rev-vdW-DF2 run on surface reaction CH₃C(O)₂CHC(CH₃)O(ads) → acac(ads) + O(ads) on Ir(211), acac: acetylacetonate (remark: this method missed its lab check) finished: activation barrier from the adsorbed reactant = 0.28 eV
CCSD(T)//ωB97X-D3(BJ) run on gas-phase dissociative ionization e⁻ + ZrCpMe → ZrMe⁺ + Cp + 2 e⁻ (remark: not checked against measurements) finished: thermochemical threshold energy at 0 K = 10.89 eV
ωB97M-V//r2SCAN+rVV10 run on chlorine adatom on bare amorphous Al₂O₃, 0.90/nm² coverage (remark: not checked against measurements; one small patch, and a learned potential made the glass) finished: adsorption energy (negative if bound) = -1.34 eV, adsorption energy (against half a free Cl2 molecule) = -0.09 eV
scalar-relativistic ωB97M-V run on germanium–strontium neutral-atom pair in isolation, lowest-energy state found, with respect to the isolated atoms (remark: not checked against measurements) finished: interaction energy (0.3 Å apart) = 7845.2 eV, interaction energy (0.35 Å apart) = 5280.5 eV, interaction energy (0.4 Å apart) = 3684.0 eV, interaction energy (0.45 Å apart) = 2624.4 eV, interaction energy (0.5 Å apart) = 1930.7 eV, interaction energy (0.6 Å apart) = 1082.5 eV
HSE06-D3(BJ)//r2SCAN+rVV10 run on a-SiO₂ slab with 4.1 surface OH per nm², reaction acetone → C3H6O* (in which the surface's O-Si bond parts), 1.45 nm² periodic slab model (remark: r2SCAN+rVV10 missed its lab check on barriers; one patch of a glass that a learned potential made; the slab has a lower form) finished: activation barrier (from the adsorbed state) = 2.17 eV, transition-state energy (relative to the separated reactants) = 0.96 eV
HSE06 run on β-N₄Si₃ (P6₃/m, #176), gold in an interstitial position (Auᵢ), lowest formation energy configuration for each q (remark: not checked against measurements) finished: change in formation energy at a hydrostatic volume change of -1.5% (charge -1, Fermi level at the valence band top) = 123 meV, change in formation energy at a hydrostatic volume change of +1.5% (charge -1, Fermi level at the valence band top) = -121 meV, change in formation energy at -2% biaxial strain in the (001) plane (charge -1, Fermi level at the valence band top) = 302 meV, change in formation energy at +2% biaxial strain in the (001) plane (charge -1, Fermi level at the valence band top) = -275 meV, change in formation energy at -1% strain under uniaxial stress along [100] (charge -1, Fermi level at the valence band top) = 30 meV, change in formation energy at +1% strain under uniaxial stress along [100] (charge -1, Fermi level at the valence band top) = -55 meV
BEEF-vdW on rescaled rev-vdW-DF2 geometries run on substitutional Ag at the Mo site 1.5 Å below the Si-terminated Mo₃Si(110) surface, structural relaxation displaces silver from the site (remark: the same calculation in rev-vdW-DF2 missed its lab check on pure metals) finished: substitution energy (Ag taken from solid Ag, Mo returned to solid Mo) = 1.66 eV, segregation energy (from the like site 4.1 Å deep, negative if this site is favored) = -1.24 eV
ωB97X-D3(BJ) run on prereaction complex for MoCl₅(g) + HOSiH₂OSiH₂OH(g) → Mo(OSiH₂OSiH₂OH)Cl₄(g) + HCl(g), doublet; path: proton relay through the neighboring OH; second reactant: a molecular model of a pair of neighbouring silanols; surface modeled: silica finished: Mo-Cl distance (bond that the reaction breaks) = 2.29 Å, Mo-Cl Mayer bond order (bond that the reaction breaks) = 1.07, H-O distance (shorter bond that the reaction breaks) = 0.96 Å, H-O Mayer bond order (shorter bond that the reaction breaks) = 0.94, H-O distance (longer bond that the reaction breaks) = 0.98 Å, H-O Mayer bond order (longer bond that the reaction breaks) = 0.86
rev-vdW-DF2 run on CH₃NC(CH₃)NCH on Al/Ni-terminated NiAl(110) (remark: this method missed its lab check) finished: formation energy (against CH4(g), NH3(g) and H2(g)) = 4.31 eV
DD-PBE0 on HSE06 geometries run on c-Si, carbon-platinum pair (Cᵢ–Pt_Si), charge +1, spin 1/2, about Cs symmetry, nucleus: Si with 4 Si at 2.34 to 2.36 Å, 3.19 Å from the atom with the most spin, mean of 2 alike finished: net spin on the atom (in its Voronoi cell) = 0.035 electrons
r2SCAN run on non-crystalline In–Ga–Zn oxide with [In]:[Ga]:[Zn] = 2:3:1, H atom (neighbours Ga at 1.54 Å (which has 3 O); nearest O at 2.48 and 2.61 Å) at an O vacancy holding one H (charge -1; as H on metal; the missing O was bonded to 1 In and 2 Ga; nearest metals Ga at 1.8 Å, Ga at 1.8 Å, In at 2.1 Å, Ga at 3.6 Å and Ga at 3.6 Å) (remark: such values missed their lab check, which had only other elements; a learned potential made the glass; it may ionize in a larger cell; metals trap two of the electrons, and in HSE06 such forms are almost never as stable as charge +1) finished: quadrupole coupling C_Q of ²H = 0.080 MHz, field-gradient asymmetry η = 0.11
r2SCAN run on amorphous-phase Ga₂O₃, O atom (neighbours Ga at 1.84 Å (which has 4 O), Ga at 1.88 Å (5 O), Ga at 1.95 Å (3 O); 3.14 Å from the defect) at an O vacancy holding one H (charge -1; as H on metal; the missing O was bonded to 3 Ga; nearest metals Ga at 1.6 Å, Ga at 1.6 Å, Ga at 2.1 Å, Ga at 3.3 Å and Ga at 3.4 Å) (remark: such values missed their lab check; a learned potential made the glass; metals trap two of the electrons, and in HSE06 such forms are almost never as stable as charge +1) finished: quadrupole coupling C_Q of ¹⁷O = 5.66 MHz, field-gradient asymmetry η = 0.53